- CsGa2KPb2 (P4mm): r²SCAN (remark: doubtful) average DOS within approximately ±0.2 eV of the Fermi level 0.248 states/eV per atom
- Ag2CuO4Sb (P1): GAM average DOS within approximately ±0.2 eV of the Fermi level 0.241 states/eV per atom
- AgLa2Y (P4mm): LDA average DOS within approximately ±0.2 eV of the Fermi level 1.347 states/eV per atom, average Fermi velocity 2.706 10⁵ m/s
- AlIr2YZr (I-4m2), uniaxially strained by -2.4% along [001]: r²SCAN+SOC average DOS within approximately ±0.2 eV of the Fermi level 0.707 states/eV per atom, uniaxial tensile stress (negative in compression) -3.234 GPa
- ordered Fe3Sn0.5Ge0.5 (P4/mmm): r²SCAN average DOS within approximately ±0.2 eV of the Fermi level 0.393 states/eV per atom, spin polarization near the Fermi level -9.86 %, maximum local spin moment 2.786 μ_B
- Ti3FeAl4 (P4/mmm), on the lattice of Mn3FeAl4: GGA-PBEsol average DOS within approximately ±0.2 eV of the Fermi level 0.838 states/eV per atom
- ordered MoGe0.5Si1.5 (C2), keeping the Ti2GeSi3 lattice: GGA-PBEsol average DOS within approximately ±0.2 eV of the Fermi level 0.135 states/eV per atom
- Cu3Au-type Ir3Nb, +3% [111] uniaxial strain, lateral dimensions fixed: GGA-PBEsol average DOS within approximately ±0.2 eV of the Fermi level 0.417 states/eV per atom, average Fermi velocity 5.867 10⁵ m/s, strain energy Es 26.77 meV per atom, uniaxial tensile stress (negative in compression) 18.75 GPa
- Au2Ga2ScY (P-3m1): HSE03 average DOS within approximately ±0.2 eV of the Fermi level 0.306 states/eV per atom
- Ti2CN (P63/mmc): AM05 average DOS within approximately ±0.2 eV of the Fermi level 0.395 states/eV per atom
- Hf2Ir (I4/mcm): GGA-PBEsol average DOS within approximately ±0.2 eV of the Fermi level 0.966 states/eV per atom, orientationally averaged unscreened plasma frequency 3.478 eV, ħω_p,ab 3.552 eV, ħω_p,c 3.324 eV, mean ρ0 × λ over crystal directions 14.31 10⁻¹⁶ Ω m², ab-plane ρ × λ 14.30 10⁻¹⁶ Ω m²
- C2Hf3N2Ti (Pmm2): r²SCAN+rVV10 average DOS within approximately ±0.2 eV of the Fermi level 0.210 states/eV per atom
- 2H-TaTe2 (P63/mmc): rVV10 average DOS within approximately ±0.2 eV of the Fermi level 0.921 states/eV per atom
- CrH2Ti2 (I4/mmm): LDA average DOS within approximately ±0.2 eV of the Fermi level 0.625 states/eV per atom
- NiPtSi2 (P4mm): AM05 average DOS within approximately ±0.2 eV of the Fermi level 0.265 states/eV per atom, average Fermi velocity 5.658 10⁵ m/s
- NbRuIrCu (Pmmm): SCAN average DOS within approximately ±0.2 eV of the Fermi level 0.865 states/eV per atom, average Fermi velocity 2.918 10⁵ m/s